Ca2PbF6 in P-3m1, (10-10) face, 10.4 Å thick; RPBE; electron affinity 1.64 eV
LiMg2Pt in Fm-3m, (110) face, 6.8 Å thick; SevenNet-l3i5 (machine-learned potential); specific surface energy 0.64 J m⁻²
LiIn2 in P-3m1, (0001) face, 7.2 Å thick; PBE+D3(BJ) (remark: doubtful: it includes the strain energy of another functional's geometry); specific surface energy 0.80 J m⁻²
nickel (Ni) in Fm-3m, (001) face, 7.0 Å thick; ADP (force field); specific surface energy 2.17 J m⁻² [observed: Ni (Fm-3m): mean surface energy 2.28 J/m² (solid-vapor surface)]
ZrTa2C3 in Pmmn, (010) face, 6.8 Å thick; rev-vdW-DF2; work function φ 3.77 eV
ordered Zn0.5Cd0.5O in P4/mmm; PBEsol+D4; mean atomic volume 11.3 Å³/atom
IrTe2 in C2/m, (010) surface, 6.0 Å film; PBEsol; electronic DOS in a window of about ±0.2 eV centered on the Fermi energy 0.606 states/eV per atom
PbNiI4 in C2/m, sheet, 2 layers; rev-vdW-DF2; IP 5.83 eV